DFT results

o-HfO2 (space group Pca2_1), defect pair of strontium substituting for hafnium and silicon substituting for hafnium, charge state -2, C1 symmetry
functional: RPBE at r2SCAN's lattice
average distance between the defect Si atom and 4 neighboring O atoms: 1.698 Å